First-principles data

When the reaction Al(CH3)F2* → AlF2* + CH3* on Mo(110) is calculated with harmonic transition-state theory on RPBE//rev-vdW-DF2 (remark: no saddle, as the path falls straight to the products), the log10 of the forward rate constant in s⁻¹ (200 °C) is 9.2, the log10 of the forward rate constant in s⁻¹ (300 °C) is 9.6, the log10 of the forward rate constant in s⁻¹ (400 °C) is 9.9, the log10 of the backward rate constant in s⁻¹ (300 °C, per site at unit coverages) is 8.6 and the log10 of the reaction probability per collision from the gas (300 °C) is 0.0.

We ran harmonic transition-state theory on r²SCAN+rVV10//rev-vdW-DF2 on the reaction Ta(CH3)3* → Ta(CH3)2* + CH3* on Si-terminated TaSi2(10-12) (remark: the same calculation in rev-vdW-DF2 missed its lab check on barriers; the surface itself rearranges) and found that its log10 of the forward rate constant in s⁻¹ (200 °C) is 8.1, its log10 of the forward rate constant in s⁻¹ (300 °C) is 9.1 and its log10 of the forward rate constant in s⁻¹ (400 °C) is 9.8.

We ran harmonic transition-state theory on optB88-vdW//rev-vdW-DF2 on the reaction Ru(PhEt)(chd)* → Ru(PhEt)* + chd* on Ru(0001) precovered with 10.1 H per nm² (1.59 nm² cell, PhEt: ethylbenzene, chd: 1,3-cyclohexadiene) (remark: the same calculation in rev-vdW-DF2 missed its lab check on clean surfaces' barriers; the search may have missed a lower arrangement of the layer; only an estimate, as no saddle converged; may be too fast, as any rise to the separated fragments isn't counted) and found that its log10 of the forward rate constant in s⁻¹ (200 °C) is -22.2, its log10 of the forward rate constant in s⁻¹ (300 °C) is -15.6, its log10 of the forward rate constant in s⁻¹ (400 °C) is -11.0 and its log10 of the reaction probability per collision from the gas (300 °C, if the layer doesn't block it) is -20.3.

When CH3NH(ads) → CH2NH(ads) + H(ads) on Al-terminated γ-TiAl(110) is calculated with harmonic transition-state theory on r²SCAN+rVV10//rev-vdW-DF2 (remark: the same calculation in rev-vdW-DF2 missed its lab check on barriers; the slab's lower magnetic state isn't used), the log10 of the forward rate constant in s⁻¹ (200 °C) is -1.7, the log10 of the forward rate constant in s⁻¹ (300 °C) is 0.8, the log10 of the forward rate constant in s⁻¹ (400 °C) is 2.6 and the log10 of the backward rate constant in s⁻¹ (300 °C, per site at unit coverages) is 2.5.

When the reaction Ir(acac)(CO)2* + O* → Ir(acac)(CO)* + CO2* on Ir(111) precovered with 5.0 O per nm² (1.61 nm² cell, acac: acetylacetonate) is calculated with harmonic transition-state theory on rev-vdW-DF2 (remark: this method missed its lab check on clean surfaces' barriers; the barrier may be too high, as the path starts above the reactants' lowest state; the barrier may be too low, as DFT didn't follow the whole path; DFT didn't follow the whole path; may be too fast, as any rise to the separated fragments isn't counted), the log10 of the forward rate constant in s⁻¹ (200 °C, per site at unit coverages) is -6.5, the log10 of the forward rate constant in s⁻¹ (300 °C, per site at unit coverages) is -3.4 and the log10 of the forward rate constant in s⁻¹ (400 °C, per site at unit coverages) is -1.2.

We ran harmonic transition-state theory on optB88-vdW//rev-vdW-DF2 on the elementary step HI* + O* → OH* + I* on Al3Ta(110) with Al termination (remark: the same calculation in rev-vdW-DF2 missed its lab check on barriers; the path may rise further; only an estimate, as no saddle converged) and found that its log10 of the forward rate constant in s⁻¹ (200 °C, per site at unit coverages) is 13.0, its log10 of the forward rate constant in s⁻¹ (300 °C, per site at unit coverages) is 13.1, its log10 of the forward rate constant in s⁻¹ (400 °C, per site at unit coverages) is 13.1 and its log10 of the backward rate constant in s⁻¹ (300 °C, per site at unit coverages) is 3.3.

We ran harmonic transition-state theory on r²SCAN+rVV10//rev-vdW-DF2 on surface decomposition of CH2N* to CH2* + N* on the Al termination of Al3Ti(110) (remark: the same calculation in rev-vdW-DF2 missed its lab check on barriers) and found that its log10 of the forward rate constant in s⁻¹ (200 °C) is 1.6, its log10 of the forward rate constant in s⁻¹ (300 °C) is 3.6, its log10 of the forward rate constant in s⁻¹ (400 °C) is 5.1 and its log10 of the backward rate constant in s⁻¹ (300 °C, per site at unit coverages) is 0.5.

When the reaction CH2CCHC* → CHCCHC* + H* on Rh(111) is calculated with harmonic transition-state theory on r²SCAN+rVV10//rev-vdW-DF2 (remark: the same calculation in rev-vdW-DF2 missed its lab check on barriers; the slab's lower magnetic state isn't used), the log10 of the forward rate constant in s⁻¹ (200 °C) is 7.0, the log10 of the forward rate constant in s⁻¹ (300 °C) is 8.1, the log10 of the forward rate constant in s⁻¹ (400 °C) is 8.9 and the log10 of the backward rate constant in s⁻¹ (300 °C, per site at unit coverages) is 6.2.

When SiO* → O* + Si* on the Si-terminated (111) surface of CoSi2 is calculated with harmonic transition-state theory on r²SCAN+rVV10//rev-vdW-DF2 (remark: the same calculation in rev-vdW-DF2 missed its lab check on barriers), the log10 of the forward rate constant in s⁻¹ (200 °C) is 1.3, the log10 of the forward rate constant in s⁻¹ (300 °C) is 3.3, the log10 of the forward rate constant in s⁻¹ (400 °C) is 4.8, the log10 of the backward rate constant in s⁻¹ (300 °C, per site at unit coverages) is 8.7 and the log10 of the reaction probability per collision from the gas (300 °C) is 0.0.

When the reaction Ta(N(CH3)2)2(NH3)* → Ta(N(CH3)2)2(NH2)* + H* on N-terminated ε-TaN(10-11) is calculated with harmonic transition-state theory on RPBE//rev-vdW-DF2, the log10 of the forward rate constant in s⁻¹ (200 °C) is 6.2, the log10 of the forward rate constant in s⁻¹ (300 °C) is 7.3, the log10 of the forward rate constant in s⁻¹ (400 °C) is 8.1 and the log10 of the backward rate constant in s⁻¹ (300 °C, per site at unit coverages) is -7.5.

When the decomposition of adsorbed CH3CH2CH3 to adsorbed CH3CH2CH2 and adsorbed H on the silicon-terminated (10-11) face of hexagonal MoSi2 is calculated with harmonic transition-state theory on r²SCAN+rVV10//rev-vdW-DF2 (remark: the same calculation in rev-vdW-DF2 missed its lab check on barriers), the log10 of the forward rate constant in s⁻¹ (200 °C) is -2.6, the log10 of the forward rate constant in s⁻¹ (300 °C) is -0.1, the log10 of the forward rate constant in s⁻¹ (400 °C) is 1.6, the log10 of the backward rate constant in s⁻¹ (300 °C, per site at unit coverages) is -3.4 and the log10 of the reaction probability per collision from the gas (300 °C) is -12.5.

When the reaction AlH3Br* → AlH3* + Br* on W(110) is calculated with harmonic transition-state theory on r²SCAN+rVV10//rev-vdW-DF2 (remark: the same calculation in rev-vdW-DF2 missed its lab check on barriers), the log10 of the forward rate constant in s⁻¹ (200 °C) is 6.1, the log10 of the forward rate constant in s⁻¹ (300 °C) is 7.1, the log10 of the forward rate constant in s⁻¹ (400 °C) is 7.8 and the log10 of the backward rate constant in s⁻¹ (300 °C, per site at unit coverages) is 4.5.